Calculated properties

Task: estimate the PET-OMAD-S+D3(BJ) (machine-learned potential) result for Ag2 Ga1 In1 Se2 Te2 in C2, #5 (remark: without LO-TO splitting).
Answer: maximum zone-center phonon frequency (no LO-TO splitting) 232 cm-1

Q: What does r²SCAN give for Au1 In1 Ni1 Pd1 in Pmmm, #47 ((001) plane strained biaxially by -3%)?
A: The first-shell Au bond distance (max.) is 2.876 Å and the strain component in the direction normal to (001) is 3.400 %.

Q: What does GGA-PBEsol give for Br3 Cl1 Sn1 in Cc, #9 (remark: doubtful: it includes the strain energy of another functional's geometry)?
A: The formation energy is -0.78 eV per atom.

Q: What does r2SCAN+rVV10 give for S3 Te1 Zr2 in Pmn2₁, #31?
A: The compression modulus is 30 GPa.

Task: estimate the GGA-PBEsol result for Au1 Ba2 Cl1 O2 in R3̄m, #166 (+2% biaxial strain parallel to (112̄0), zero out-of-plane strain).
Answer: static dielectric constant 10.1

Task: estimate the PBE0 result for Ge1 O4 Ti1 in I4̄m2, #119 (remark: doubtful: it includes the strain energy of another functional's geometry).
Answer: ΔE_mix vs. I41/amd TiO₂ and I41/amd GeO₂ 16.96 meV per atom

Task: estimate the GGA-PBEsol result for As1 Mg1 P1 Sn1 in I2₁2₁2₁, #24.
Answer: conduction-band effective mass 0.09 m0

Q: What does rVV10 give for Ga2 O6 Si1 Zn1 in P3̄m1, #164 (remark: without LO-TO splitting)?
A: The maximum zone-center phonon frequency (no LO-TO splitting) is 771 cm-1.

Q: What does r2SCAN+D3(BJ)-ATM give for Be1 S3 Te2 Zn4 in R3m, #160 ((101̄0) plane strained biaxially by +2%)?
A: The volume is 22.3 A^3/atom.

Task: estimate the PET-OMat-S+D3(BJ) (machine-learned potential) result for BeZnS2 in Pmn21 (remark: without LO-TO splitting).
Answer: maximum zone-center phonon frequency (no LO-TO splitting) 599 cm-1

Task: estimate the PET-MAD-S 1.6 (machine-learned potential) result for Ag2CdGeTe4 in I-4.
Answer: frequency of the lowest Γ-point optical mode (negative values denote imaginary frequencies) 24.51 cm-1, average lattice thermal conductivity at 300 K 1.235 W m-1 K-1, κ_L perpendicular to c at 300 K 1.225 W m-1 K-1, phonon thermal conductivity along the c-axis at 300 K 1.255 W m-1 K-1 and mean phonon thermal conductivity κ_ph at 300 K, excluding phonon-isotope scattering 1.243 W m-1 K-1

Q: What does HISS give for Br1 Cl5 Cs2 Ge1 in I4mm, #107?
A: The elastic constant C13 is 6.73 GPa, the elastic constant C33 is 14.23 GPa, the elastic constant C44 is 6.10 GPa, the Poisson's ratio from the Hill-averaged bulk and shear moduli is 0.268, the longitudinal wave velocity of the polycrystalline aggregate is 2.216 km/s and the transverse acoustic velocity v_T in polycrystalline form is 1.247 km/s.